[DFT-r2SCAN] hexagonal lanthanum(III) oxide, point defect N_O, N↑ − N↓ equivalent to 1 μB at q = +6 and 0 μB at q = +5, higher-lying local minimum at q = +5 (remark: it has rearranged away from the named sites; one charge is never the lowest (negative U); an unsure charge correction; one charge would lose its carrier to a band; the host itself traps this carrier about as well; this method missed its lab check): (5+/6+) level relative to the valence band maximum = -0.65 eV, (5+/6+) level's depth below the conduction band minimum = 4.87 eV